Computed values

Task: estimate the AM05 result for a neutral Cu vacancy in Pt2CuAl2 [P4/mbm] (30-atom cell, from the pure elements) (remark: doubtful: it includes the strain energy of another functional's geometry).
Answer: defect formation energy 0.54 eV

Q: What does MS0 give for a neutral Li antisite on the Pb site (Li(Pb)) in β-LiPb [Pm-3m] (32-atom cell, Pb-rich) (remark: doubtful: it includes the strain energy of another functional's geometry)?
A: The defect formation energy is 0.84 eV.